Calculated properties

HISS run on near-interface V_O–F defect in the m-HfO2(001)/a-SiO2 stack, a-SiO2 side of interface 1, d = 6.2 Å (remark: one site in one model; a metastable level in HSE06; the same calculation in HSE06 missed its lab check) finished: CTL (+1/0) relative to the m-HfO2 VBM = 5.26 eV, CTL (0/-1) relative to the m-HfO2 VBM = 5.05 eV